Calculated properties

crystal & symmetry & method & ΔEf [eV per atom] \\
\hline
Mg3ZnSe4 & I-42m & DFT (r2SCAN) & -1.3 \\
Gd2OsAg & P4/mmm & DFT (r2SCAN) & -0.2 \\